DFT results

r²SCANh predicts that orthorhombic sulfur(VI) oxide (Cmcm) has a computed Eg (direct) of 5.133 eV.